Computed values

the reaction CH2NH2* → CH2* + NH2* on Si/Ti-terminated C54-TiSi2(131) (axes a < b < c) by RPBE//rev-vdW-DF2 => activation barrier relative to the adsorbed reactant 0.97 eV
Mo(110) surface reaction *Mo(acac)3 → *Mo(acac)2 + *acac, acac: acetylacetonate by optB88-vdW//rev-vdW-DF2 (remark: the same calculation in rev-vdW-DF2 missed its lab check; the barrier may be too low, as DFT didn't follow the whole path; an earlier saddle may be higher) => activation barrier relative to the adsorbed reactant 0.94 eV, transition-state level on the energy profile, with the gas-phase reactant as zero -5.56 eV